triclinic CdCu2SiSeSTe2 [P1] by HLE17 => effective mass of electrons 0.16 m0
MgSiF6 [Fm-3m] by optB88-vdW => effective mass of electrons 0.56 m0
cubic TaKF6 [Fm-3m] by MS2 (remark: doubtful) => effective mass of electrons 8.10 m0
RbKAuSb [Ama2] by PBEsol => effective mass of electrons 0.36 m0